DFT results

- CO2(ads) on RuAl(100) (Al-term., 11.2 CO/nm² preadsorbed), surface cell area 1.07 nm²: rev-vdW-DF2 (remark: this method missed its lab check on clean surfaces; an adsorbed state may be short-lived) adsorption energy (negative if bound) -0.12 eV
- orthorhombic Hf0.5Zr0.5O2(100) film on an amorphous SiO2 substrate, added F atom (bonded to 1 Zr at 2.12 Å and 1 Hf at 2.12 Å with an angle of 122°; 0.4 Å into the orthorhombic Hf0.5Zr0.5O2 from the interface) at an O vacancy with added F (charge +1; 0.4 Å into the orthorhombic Hf0.5Zr0.5O2 from the interface) in a stack: PBEsol ΔSCF on HSE06 geometries (remark: atoms' shifts narrowly missed their lab check; one small model of the interface; the alloy is an ordered stand-in) core-level F 1s binding energy (from the valence band maximum of orthorhombic Hf0.5Zr0.5O2, calibrated to one measured line) 683.37 eV
- reaction H2O + Si(OH)3(SiH(SiH3)2) → Si(OH)4 + SiH2(SiH3)2 in aqueous solution, purely implicit solvation in pure water, undissociated molecules at 1 M: ωB97M-V/SMD//B3LYP-D4 (remark: checked against only a few measurements) Gibbs energy of reaction at 25 °C -120.3 kJ/mol, electronic energy of reaction -100.6 kJ/mol
- β-Si3N4(0001) (6.0 NH2/nm², 6.0 NH/nm²), C atom (in a molecule with no bond to the surface; bonded to 2 H, N and C; one of 4 alike) of intact adsorbed SiH2(NEt2)2, 0.67 nm⁻² coverage: r2SCAN+rVV10 shortest bond length C-H 1.09 Å, longest bond length C-H 1.10 Å, bond length C-N 1.46 Å, bond length C-C 1.52 Å, height above the adsorbate-free surface's top heavy atom 2.6 Å
- fluorinated monoclinic HfO2(-111) with a surface F density of 18.3 × 10¹⁴ cm⁻², Cl atom (bonded to Zr, and to Hf of the surface) of intact adsorbed ZrCl4, 0.76 nm⁻² coverage: r2SCAN+rVV10 (remark: the surface is metastable, as it has a lower form; partly dissociated, with a bond stretched by over 18%) bond length Cl-Zr 2.84 Å, bond length Cl-Hf (to the surface) 2.53 Å, height above the adsorbate-free surface's top heavy atom 0.5 Å
- Ce-doped polar orthorhombic HfO2 (Pca2₁) with Ce on 12.5% of cation sites, film orientation (111), biaxial strain -2%, one Hf28Ce4O64 SQS, switching path: uniform, via Pbcm, oxygen through the cation planes: HSE06 on r2SCAN+rVV10 geometries calculated band gap (at the transition state) 3.94 eV
- metal-insulator-metal stack (monoclinic HfO2(010), Mo(110) electrodes, O excess of 5.6 atoms/nm²), Hf atom (bonded to 1 N at 2.03 Å and 5 O at 2.11 to 2.21 Å; bonded to the added N; 3.2 Å into the monoclinic HfO2(010) from the electrode's outer plane) at N on O's site (4.5 Å into the monoclinic HfO2(010) from the electrode's outer plane) in a stack: LAK ΔSCF on r2SCAN geometries (remark: atoms' shifts narrowly missed their lab check; one small model of the interface; the shift's zero is unsure by a few tenths of an eV; the frozen core made Hf's shifts 21% too large in test molecules) core-level Hf 4f binding-energy shift (relative to the mean line 3 to 5.5 Å from the metal in the monoclinic HfO2(010) without the defect) -0.81 eV
- zinc blende Al0.75Sc0.25N with Mg on 2.08% of the cation sites and Si on 2.08% of the cation sites, stress-free, one quasi-random Al34Sc12SiMgN48 cell: GGA-PBEsol (remark: not checked against measurements) energy relative to the wurtzite phase 95.6 meV per formula unit
- substitutional Ag at the Ni site 3.3 Å below the Ni/Si-terminated NiSi(010) surface, indexed with b < a < c: BEEF-vdW on rescaled rev-vdW-DF2 geometries (remark: the same calculation in rev-vdW-DF2 missed its lab check on pure metals) substitution energy (Ag taken from solid Ag, Ni returned to ferromagnetic solid Ni) 2.47 eV, segregation energy (from the like site 5.0 Å deep, negative if this site is favored) -0.04 eV
- alpha-Al2O3 in R-3c, Ca on Al's site, charge +1, spin 1, about C1 symmetry, nucleus: O with 4 Al at 1.87 to 2.16 Å and 1 O at 2.14 Å, with the most spin, mean of 2 alike: HSE net p spin on the atom (in its PAW sphere) 0.399 electrons
- pristine Mo(110) slab, band of the In-C stretch of CH3 bonded to In (one mode per cell) at the reacting site after the step InMe3 → InMe2* + Me*, cell area 1.1 nm²: rev-vdW-DF2 (remark: the product may have lower forms) mean length of the stretching bonds 2.172 Å
- Ru in P63/mmc, Al-P pair (Al on Ru's site and P on Ru's site), 96-site supercell, 5.00 Å apart, on lattice sites 5.06 Å apart, sharing 1 host neighbour: PBEsol on rescaled r2SCAN geometries (remark: the same calculation in r2SCAN missed its lab check on indium's pairs in Cu and Ag; the interaction reaches far, so further shells and periodic images may matter) binding energy (positive if they attract) 0.097 eV
- a-InGaZnO (In:Ga:Zn = 2:1:3), Ga atom (bonded to 5 O at 1.91 to 2.10 Å), pristine, quenched model 5: LAK on r2SCAN geometries (remark: such values missed their lab check; a learned potential made the glass) quadrupole coupling C_Q of ⁷¹Ga 13.4 MHz
- monoclinic (P21/c) Hf0.5Zr0.5O2 with C on 1.56% of the anion sites and compensating vacancies on 1.56% of the O sites, stress-free, one quasi-random Hf16Zr16CO62 cell: r2SCAN+rVV10 (remark: not checked against measurements) Hill bulk modulus 200 GPa, Hill shear modulus 97 GPa
- [RuO2(C2O4)(H2O)] species in an aqueous medium, trigonal bipyramidal, triplet, ligand bound by 2 carboxyl O; ligand, in any protonation state: oxalate: B3LYP-D4/C-PCM with no outer waters highest harmonic wavenumber 3760 cm-1
- a-InGaZnO (In:Ga:Zn = 1:2:1), O atom (bonded to 3 Ga at 1.87 to 1.89 Å), pristine, quenched model 6: LAK on r2SCAN geometries (remark: such values missed their lab check; a learned potential made the glass) quadrupole coupling C_Q of ¹⁷O 5.92 MHz